1. β-Ga2O3 [No. 12], As_{O}, oxygen site having 3 gallium neighbours, mean distance 1.91 Å, excess of spin-up over spin-down worth 0 μB at charge +1 and 1 μB at charge 0, charge +1 relaxed to a metastable form: r2SCAN meta-GGA (remark: a lower electronic state was found; one charge is never the lowest (negative U); one vibration describes it poorly; the host also self-traps holes; such barriers missed their lab check, and real ones can be far lower) classical capture barrier from the configuration-coordinate curves (hole capture at charge 0) 0.14 eV
2. monoclinic HfO2, Mo_{i}, charge +2, spin 1, about Ci symmetry, nucleus: O with 1 Mo at 2.05 Å and 3 Hf at 2.16 to 2.20 Å, 2.05 Å from the atom with the most spin, mean of 2 alike: HSE06 hybrid DFT (remark: the ground state is unsure) net p spin on the atom (in its PAW sphere) 0.045 electrons
3. amorphous SiO2 with 4.1×10¹⁴ OH/cm², reaction O-H* + WF6 → O-WF5* + HF at a full inhibitor layer of (dimethylamino)trimethylsilane (bound by SiMe3(NMe2) + H* → SiC3H9* + C2H7N; 2.8 per nm²), at a gas pressure of 10 Pa, in a 1.45 nm² simulation cell: transition-state theory on r2SCAN+rVV10 (remark: not checked against measurements; one patch of a glass that a learned potential made; the slab has a lower form; with estimated vibrations) log10 of the prefactor of the reaction from the adsorbed state in s⁻¹ (400 °C) 10.6, log10 of the rate constant of the reaction from the adsorbed state in s⁻¹ (400 °C) -2.2
4. cubic Ni2Zr [No. 227], r2SCAN-relaxed structure: DFT (PBEsol) (remark: the lattice has imaginary phonons at 295 K in one or more functionals) product ρλ of resistivity and mean free path (constant mean free path) 9.74 ×10⁻¹⁶ Ω m²
5. (Y, Mo) co-doped TiO2 in the α-PbO2 structure (2 Y and 1 Mo on Ti sites per 8 f.u.), space group P1, fully optimized lattice, most stable atomic arrangement found: r2SCAN+rVV10 (remark: not checked against measurements; the α-PbO2-type cell is partly reconstructed; the α-PbO2-type cell's phonons weren't tested) mean bond length of Ti 1.932 Å, effective coordination number of Ti 5.3, mean bond length of Mo 1.871 Å, effective coordination number of Mo 5, mean bond length of Y 2.325 Å, effective coordination number of Y 7.4
6. a-Si3N4 surface at coverages of 4.3 nm⁻² for F and 4.3 nm⁻² for NH, reaction Ru(tmm)(CO)3 → RuC7H6O3* (in which the surface's Si-N bond parts; Ru(tmm)(CO)3 = tricarbonyl(trimethylenemethane)ruthenium), 1.16 nm² supercell: HSE06-D3(BJ)//r2SCAN+rVV10 (remark: r2SCAN+rVV10 missed its lab check on barriers; its edge-sharing tetrahedra may be unusually reactive; one patch of a glass that a learned potential made; the slab has a lower form) activation barrier (from the adsorbed state) 2.05 eV, transition-state energy (relative to the separated reactants) 1.28 eV
7. wurtzite GaN with 6.25% Zn and 2.08% Mo on the cation sublattice, cell relaxed to zero stress, single Ga44Zn3MoN48 SQS, lowest-energy polarization inversion path found with no imposed uniformity, 48 f.u.: r2SCAN meta-GGA (remark: not checked against measurements) switching barrier 104.0 meV per formula unit
8. clean (100)-oriented TiN surface, WCl5 adsorbed on a full inhibitor layer of butanethiol (bound by BuSH → C4H9S* + ½ H2; 5.6 per nm²), at a gas pressure of 10 Pa, in a 1.78 nm² simulation cell: transition-state theory on optB88-vdW//r2SCAN+rVV10 (remark: not checked against measurements; the reference layer relaxed to a lower form; with estimated vibrations) log10 of the equilibrium fractional coverage by the intact molecule, ignoring reactions (400 °C) -8.5
9. F-transfer step from adsorbed SiHF2 to the Mo(321) surface, SiHF2* → SiHF* + F*: r2SCAN+rVV10//rev-vdW-DF2 (remark: the same calculation in rev-vdW-DF2 missed its lab check) activation barrier from the adsorbed reactant 0.39 eV
10. R3m phase of InGaZnO4 with antimony impurities occupying 4% of the gallium lattice sites (4.9×10²⁰ per cm³), Ga/Zn layer-ordered crystal, periodic neutral dopants, pristine r2SCAN cell, no SOC: TASK on r2SCAN geometries (remark: not checked against measurements) band velocity relative to the undoped band's (corrected for the array's band folding, conduction band, at the level that one electron per dopant would reach) 0.93, spectral weight kept by the unfolded band (conduction band, at the level that one electron per dopant would reach) 85 %, share of the band on Sb (conduction band, at the level that one electron per dopant would reach) 2.5 %, share of the band on the replaced atom before doping (conduction band, at the level that one electron per dopant would reach) 0.8 %
11. layered hexagonal phase of Al0.67Sc0.33N with an indium cation fraction of 4.17%, constrained to stay flat, zero pressure, one Al30Sc16In2N48 SQS: r2SCAN meta-GGA (remark: not checked against measurements) energy relative to the wurtzite phase 100.7 meV per formula unit
12. monoclinic GaInO4Zn [No. 10], Mn_{Ga}, Ga and Zn ordered in rows, charge +2, spin 1, about Cs symmetry, nucleus: In with 6 O at 2.13 to 2.28 Å, 3.61 Å from the atom with the most spin, mean of 2 alike: DD-PBE0 on HSE06 geometries net spin on the atom (in its Voronoi cell) 0.002 electrons